Calculated properties

Be₂ThB₂O₇ in #31 was studied in r2SCAN+rVV10, where its bulk modulus B_0 equals 194 GPa.
Within hybrid DFT (HSE06), Sc(C₂H₃O₃N₂)(OH)F in #9 is found to have a high-frequency dielectric constant of 2.53, a min. optical phonon freq. (Γ point) of 45 cm⁻¹ and a maximum zone-center phonon frequency with LO-TO splitting of 3664 cm⁻¹.
Within r2SCAN+rVV10, Cs₂RbBiTe₃ in #198 is found to have a formation energy of -1.0 eV atom⁻¹.
As measured, HfO2 (monoclinic, P21/c) has a formation enthalpy of -1145 kJ/mol. hafnium oxide (HfO₂) in #12 was studied in PBE0, where its formation energy equals -3.6 eV atom⁻¹.